Calculated properties

Q: What does r2SCAN+rVV10 give for a Fm3̄m Ca (111)/R3̄m LiRhO₂ (0001) stack?
A: The minimum distance across the interface d_min is 2.18 Å and the interface dipole Δ is 1.67 eV.

Q: What does r2SCAN+rVV10 give for Fm-3m TiC(100) on C2/c LuNbO4(110)?
A: The minimum distance across the interface d_min is 2.12 Å and the interface dipole Δ is 1.20 eV.

Q: What does r2SCAN+rVV10 give for R-3m PdCoO2(01-12) on F-43m InAs(110)?
A: The minimum distance across the interface d_min is 2.40 Å and the interface dipole Δ is 0.19 eV.

Q: What does r2SCAN+rVV10 give for a P6₃/mmc AlTi₄N₃ (0001)/Pnma NdRhO₃ (100) stack?
A: The minimum distance across the interface d_min is 1.92 Å and the interface dipole Δ is 0.18 eV.

Task: estimate the r2SCAN+rVV10 result for a Fd3̄m Bi₂Ir₂O₇ (111)/P3̄m1 La₂O₂Se (0001) stack.
Answer: minimum distance across the interface d_min 2.17 Å and interface dipole Δ 1.71 eV

Q: What does r2SCAN+rVV10 give for a Fm3̄m Rh (111)/Pnma Sb₂Se₃ (100) stack?
A: The minimum distance across the interface d_min is 2.34 Å and the interface dipole Δ is 0.15 eV.

Task: estimate the r2SCAN+rVV10 result for a Fm3̄m HfN (100)/P4/nmm LiOH (001) stack.
Answer: minimum distance across the interface d_min 1.79 Å and interface dipole Δ 2.13 eV

Q: What does r2SCAN+rVV10 give for a Fm3̄m Ni (110)/R3̄c GaF₃ (101̄4) stack?
A: The minimum distance across the interface d_min is 1.89 Å and the interface dipole Δ is -3.63 eV.

Q: What does r2SCAN+rVV10 give for an I4/m Zr₅Te₄ (110)/P31c Si₃N₄ (101̄0) stack?
A: The minimum distance across the interface d_min is 2.14 Å and the interface dipole Δ is 0.25 eV.

Q: What does r2SCAN+rVV10 give for a P6/mmm SrAg₅ (0001)/Fd3̄m Si (111) stack?
A: The minimum distance across the interface d_min is 2.41 Å.

Q: What does r2SCAN+rVV10 give for a Pm3̄m LaMg (111)/I4̄2m Zr₃GeO₈ (101) stack?
A: The minimum distance across the interface d_min is 2.14 Å and the interface dipole Δ is 0.13 eV.

Q: What does r2SCAN+rVV10 give for a P6₃/mmc WB₂ (0001)/P2/c InNbO₄ (110) stack?
A: The minimum distance across the interface d_min is 2.04 Å and the interface dipole Δ is 0.71 eV.